rock-salt LaSe / WC / density of states within about 0.2 eV of the Fermi level: 0.573 states/eV per atom / mean Fermi velocity: 7.194 10⁵ m/s
Ti$_2$VNb$_6$O$_{21}$ [Cm] / PBE+U / largest spin moment on one atom: 1.040 μB